When a Rh substitutional on Si in beta-Si₃N₄ in P6₃/m, No. 176 (N↑ − N↓ equivalent to 0 μB at q = +1 and 1 μB at q = 0) is calculated with DD-r2SCAN, the generalized coordinate change ΔQ, charge states +1/0 is 1.53 amu^½ Å and the maximum atomic displacement between charge states +1 and 0 is 0.12 Å. When an O vacancy near the interface of amorphous Al₂O₃ on the (001) surface of bixbyite In₂O₃ (d = 1.9 Å from interface 1 into a-Al₂O₃, local coordination 3 × Al) is calculated with HSE06 (remark: one site in one model; one charge is only metastable; includes a wider rearrangement of the stack; not converged with the cell's size; a lower structure may be missing; this method missed its lab check; includes rebonding), the offset ΔQ of the potential energy minima in the configuration coordinate diagram, +2/0 is 17.5 amu^½ Å.